DFT results

We ran PBE on AlInO$_3$ (space group C2/m) (remark: doubtful: the cell and its end members may not have kept one structure) and found that its mixing enthalpy with respect to C2/m In$_2$O$_3$ and C2/m Al$_2$O$_3$ is -15.03 meV per atom.